Computed values

trigonal TiPbTeO6 (space group P312, no. 149)
functional: DFT-r2SCAN
net moment: 0.00 μB/atom

trigonal WV2 (space group P-3m1, no. 164)
functional: DFT-r2SCAN
energy of formation: -0.06 eV/atom